PBEsol gives the (101) surface of Ti4IrRh (P4/mmm) (11.6 Å film) a surface energy γ of 2.6 J/m2. r²SCAN predicts that a neutral vacancy on the platinum sublattice (site 4 of 4) in Pt8LaCa3 (P1, triclinic) (36-atom cell) has a mean outward relaxation of the nearest neighbours around the defect of -0.008 angstrom and a displacement d_max of the most displaced host atom of 0.069 angstrom.